{"formula": "ordered Sc0.5In0.5N", "case": "(11-20) surface slab, slab thickness ca. 8 Å, Miller indices {110} in the underlying cubic lattice, Sb substitution at the outermost N positions", "xc": "GGA-PBEsol", "density of states within about 0.2 eV of the Fermi level [states/eV per atom]": 0.340}
{"formula": "ZrSeTe", "sg": "P3m1", "case": "freestanding sheet, layer number N = 1", "xc": "PBE+D3(BJ)", "density of states within about 0.2 eV of the Fermi level [states/eV per atom]": 0.264}
{"formula": "(010)-oriented MoP2 surface", "sg": "Cmc21", "case": "slab thickness = 11.1 Å", "xc": "r2SCAN meta-GGA", "density of states within about 0.2 eV of the Fermi level [states/eV per atom]": 0.220}
{"formula": "(110)-oriented Li2PdIn surface", "sg": "F-43m", "case": "slab thickness = 4.5 Å", "xc": "DFT-LDA", "density of states within about 0.2 eV of the Fermi level [states/eV per atom]": 0.353}
{"formula": "C54 TiGe2", "sg": "Fddd", "case": "(010) surface, 13.0 Å film", "xc": "r2SCAN meta-GGA", "density of states within about 0.2 eV of the Fermi level [states/eV per atom]": 0.432}
{"formula": "Pd2PtCo3O6", "sg": "C2/m", "case": "(100) surface, 9.8 Å film", "xc": "r2SCAN meta-GGA", "density of states within about 0.2 eV of the Fermi level [states/eV per atom]": 0.386}
{"formula": "CoSi2", "case": "(110) film, about 8 Å thick", "xc": "GGA-PBE", "density of states within about 0.2 eV of the Fermi level [states/eV per atom]": 0.658}
{"formula": "PdNiSi2", "case": "(010) surface slab, thickness t ≈ 12 Å (ordered-cell indices), Pt substitution at the outermost Pd sites", "xc": "PW91", "density of states within about 0.2 eV of the Fermi level [states/eV per atom]": 0.478}
{"formula": "ordered Hf0.5Zr0.5STe", "sg": "Pm", "xc": "LDA (VWN)", "remark": "doubtful: the k-mesh, or the interpolation on it, may be too coarse", "density of states within about 0.2 eV of the Fermi level [states/eV per atom]": 0.229}
{"formula": "(11-20)-oriented TaVC surface", "sg": "P3m1", "case": "slab thickness = 6.1 Å", "xc": "PW91", "density of states within about 0.2 eV of the Fermi level [states/eV per atom]": 1.018}
{"formula": "(100)-oriented CoCuAl2 surface", "sg": "Pmn21", "case": "slab thickness = 4.1 Å", "xc": "DFT-LDA", "density of states within about 0.2 eV of the Fermi level [states/eV per atom]": 0.603}
{"formula": "(010)-oriented ZrGa2-type TiAl2 surface", "case": "slab thickness = 6.0 Å", "xc": "optB88-vdW", "density of states within about 0.2 eV of the Fermi level [states/eV per atom]": 0.414}